{"compound": "Ga3Mn4Ge", "space_group": "R3, #146", "method": "r2SCAN meta-GGA", "bulk modulus [GPa]": 76}
{"compound": "RuInO4", "space_group": "P2_1/c, #14", "method": "PET-OMat, harmonic, on a structure that the potential relaxed and DFT didn't", "minimum optical mode frequency at Γ from a machine-learning force field (MLFF, imaginary modes negative) [cm-1]": 98, "ML-potential frequency of the top Gamma-point phonon excluding the LO shift [cm-1]": 659, "lowest phonon frequency at cell-doubling wavevectors from a machine-learning potential (negative if imaginary) [cm-1]": 60, "most negative phonon frequency (MLIP, 0 if no imaginary modes) [cm-1]": 0, "phonon ω_max (MLIP) [cm-1]": 659, "average vibrational frequency calculated with a machine-learned force field [cm-1]": 339}
{"compound": "MgC", "space_group": "Pma2, #28", "method": "r2SCAN+rVV10", "volumetric mass density [g/cm^3]": 1.86, "formation energy with respect to competing phases [meV atom⁻¹]": 42, "atomisation energy per atom [eV atom⁻¹]": 4.72, "N(E_F) [per eV per atom]": 0.23}
{"compound": "TiSc2FeO5N", "space_group": "P-6m2, #187", "method": "r2SCAN+U", "volume [Å3/atom]": 11}
{"compound": "Co3F10", "space_group": "P2_1, #4", "system": "couplings: orders-hse06, transition: Néel, kelvin: 300", "method": "HSE06 fit to orders, Monte Carlo", "remark": "classical, and 398 K with the quantum factor", "Néel temperature from HSE06 energy mapping [K]": 271}
{"compound": "Fe5Nb4Ge3", "space_group": "C2/m, #12", "method": "r2SCAN meta-GGA", "volume [Å3/atom]": 14}
{"compound": "Sr5C2Te", "space_group": "Pmm2", "method": "r2SCAN meta-GGA", "net magnetic moment μ [μ_B/atom]": 0.0}
{"compound": "YSrO2", "space_group": "P2_1/m, #11", "method": "r2SCAN meta-GGA", "net magnetic moment μ [μ_B/atom]": 0.0}
{"compound": "WMo3N6", "space_group": "P6322", "method": "r2SCAN meta-GGA", "E_form [eV atom⁻¹]": -0.5}
{"compound": "Ge2TcO6", "space_group": "P-31m", "method": "r2SCAN meta-GGA", "calculated electronic band gap [eV]": 1.4}
{"compound": "Be3Fe", "space_group": "Pm-3m, #221", "method": "r2SCAN meta-GGA", "volume [Å3/atom]": 9}
{"compound": "gallium selenide", "space_group": "I-4, #82", "system": "(301)-oriented surface", "method": "r2SCAN+rVV10", "surface energy γ [J/m^2]": 0.5}
{"compound": "ordered CoGe0.5Si0.5", "space_group": "P2_1, #4", "system": "(021)-oriented surface, no spin", "method": "r2SCAN meta-GGA", "surface energy γ [J/m^2]": 1.8}
{"compound": "Sr3RuIO9", "space_group": "R-3", "method": "r2SCAN meta-GGA", "volumetric mass density [g/cm^3]": 5.37, "atomisation energy per atom [eV atom⁻¹]": 4.62}
{"compound": "MnGeTeO6", "space_group": "P312, #149", "method": "r2SCAN+U+rVV10", "net magnetic moment μ [μ_B/atom]": 0.0}
{"compound": "BiCuVO6", "space_group": "P-1", "method": "r2SCAN+rVV10", "site magnetic moment (max.) [Bohr magnetons]": 0.56, "magnetization [T]": 0.00, "energy advantage of parallel spin alignment over the best alternative arrangement [meV per magnetic atom]": -10}